Computed values

## acac* + NH3* → Hacac* + NH2* on Ru(0001), Hacac: acetylacetone (enol), acac: acetylacetonate
harmonic transition-state theory on RPBE//rev-vdW-DF2 results
remark: a lower minimum lies just before the saddle
log10(k_f/s⁻¹) at 200 °C, per site at unit coverages: 0.6
log10(k_f/s⁻¹) at 300 °C, per site at unit coverages: 2.6
log10(k_f/s⁻¹) at 400 °C, per site at unit coverages: 4.0